TiWZn in P4/nmm by r²SCAN, with independent particles => extinction coefficient κ of the film at a wavelength of 248 nm 3.03, film n at 248 nm 2.18
AuCa3 in Pnma by r²SCAN, with independent particles => extinction coefficient κ of the film at a wavelength of 248 nm 1.00, film n at 248 nm 1.70
IrLa4O7 in C2/m by r²SCAN, with independent particles => extinction coefficient κ of the film at a wavelength of 248 nm 0.52, film n at 248 nm 2.46
angelellite (Fe4O11As2) by r²SCAN+U with the gap of HSE06, with independent particles => extinction coefficient κ of the film at a wavelength of 248 nm 0.90, film n at 248 nm 2.45
inverse trirutile Cr2TeO6 by r²SCAN+U with the gap of HSE06, with independent particles => extinction coefficient κ of the film at a wavelength of 248 nm 0.25, film n at 248 nm 2.59
La2NiTiO6 in P21/c by r²SCAN+U with the gap of HSE06, with independent particles => extinction coefficient κ of the film at a wavelength of 248 nm 0.34, film n at 248 nm 2.82
MnCuPO4 in Cmcm by r²SCAN+U with the gap of HSE06, with independent particles => extinction coefficient κ of the film at a wavelength of 248 nm 0.14, film n at 248 nm 2.06
MnCuSr2O3S in P4/nmm by r²SCAN, with independent particles => extinction coefficient κ of the film at a wavelength of 248 nm 0.91, film n at 248 nm 2.33
calcium-ferrite-type Cr2CaO4 by r²SCAN with the gap of HSE06, with independent particles => extinction coefficient κ of the film at a wavelength of 248 nm 0.19, film n at 248 nm 2.64
Heusler InMnPd2 by r²SCAN, with independent particles => extinction coefficient κ of the film at a wavelength of 248 nm 1.99, film n at 248 nm 1.70
K2NiF4-type RuSr2O4 by r²SCAN, with independent particles => extinction coefficient κ of the film at a wavelength of 248 nm 0.49, film n at 248 nm 2.14
B2 CoGa in Pm-3m by r²SCAN, with independent particles => extinction coefficient κ of the film at a wavelength of 248 nm 1.85, film n at 248 nm 3.14
Nb2HfC2 in Immm by r²SCAN, with independent particles => extinction coefficient κ of the film at a wavelength of 248 nm 2.49, film n at 248 nm 2.48
ullmannite-type PdSbS in P213 by r²SCAN+rVV10, with independent particles => extinction coefficient κ of the film at a wavelength of 248 nm 2.00, film n at 248 nm 1.77
Mn4Sb2O9 in P-3c1 by r²SCAN with the gap of HSE06, with independent particles => extinction coefficient κ of the film at a wavelength of 248 nm 0.13, film n at 248 nm 2.22
AuPt2Mn in P4/mmm by r²SCAN, with independent particles => extinction coefficient κ of the film at a wavelength of 248 nm 2.13, film n at 248 nm 1.46
LaTa4O12 in Im-3m by r²SCAN, with independent particles => extinction coefficient κ of the film at a wavelength of 248 nm 0.91, film n at 248 nm 2.50
NiTe2O5 in Pnma by r²SCAN+U with the gap of HSE06, with independent particles => extinction coefficient κ of the film at a wavelength of 248 nm 0.58, film n at 248 nm 2.69
1T-RhTe2 in P-3m1 by r²SCAN+D4, with independent particles => extinction coefficient κ of the film at a wavelength of 248 nm 1.99, film n at 248 nm 1.31
Pd7Mn3 in C2/m by r²SCAN, with independent particles => extinction coefficient κ of the film at a wavelength of 248 nm 2.20, film n at 248 nm 1.30
La3Sb2S in Fddd by r²SCAN+rVV10, with independent particles => extinction coefficient κ of the film at a wavelength of 248 nm 1.67, film n at 248 nm 2.22
NiSb2O6 in P42/mnm by r²SCAN+U with the gap of HSE06, with independent particles => extinction coefficient κ of the film at a wavelength of 248 nm 0.33, film n at 248 nm 2.33
BiTi8O7 in Cmmm by r²SCAN, with independent particles => extinction coefficient κ of the film at a wavelength of 248 nm 1.65, film n at 248 nm 1.40
VNdO3 in P2_1/m by r²SCAN+U with the gap of HSE06, with independent particles => extinction coefficient κ of the film at a wavelength of 248 nm 0.16, film n at 248 nm 2.53
Bi4InSe7 in P-3m1 by r²SCAN+rVV10, with independent particles => extinction coefficient κ of the film at a wavelength of 248 nm 2.49, film n at 248 nm 0.94
HgAg2Cl5 in C2/c by r²SCAN+rVV10 with the gap of HSE06, with independent particles => extinction coefficient κ of the film at a wavelength of 248 nm 0.26, film n at 248 nm 2.13
AlCo3Fe2 in Cmmm by r²SCAN, with independent particles => extinction coefficient κ of the film at a wavelength of 248 nm 2.07, film n at 248 nm 1.41
Bi5Sr3O12 in Ia-3d by r²SCAN, with independent particles => extinction coefficient κ of the film at a wavelength of 248 nm 0.58, film n at 248 nm 2.11
CrGaSe3 in Pnma by r²SCAN with the gap of HSE06, with independent particles => extinction coefficient κ of the film at a wavelength of 248 nm 1.55, film n at 248 nm 2.40